DFT results

- La3O4 in P-3m1: r2SCAN meta-GGA magnetic moment 0.0 μ_B/atom